Computed values

r2SCAN+D4 gives BiSbTe₃ (R3m) (remark: doubtful: the gap is so narrow that the bands may be inverted) a me* of 0.10 m₀.
GLLB-SC predicts that a 2D sheet of InSe (R3m) (number of layers: 1) has a me* of 0.21 m₀.
PBEsol gives NaLiTaNbO₆ (R3) a me* of 1.04 m₀.
GLLB-SC predicts that Hf3S5Se (Cm) (remark: doubtful) has a me* of 0.61 m₀.
r2SCAN+rVV10 gives a 2D sheet of PbBr₂ (P6₃mc) (number of layers: 1) a me* of 0.34 m₀.
PBE gives SnGeSi8C10 (C222) a me* of 0.31 m₀.
PBEsol gives YGaO3 (R3c) a me* of 0.43 m₀.
revTPSS gives ordered Cs₂Te₀.₅Se₂.₅ (Cm) a me* of 0.53 m₀.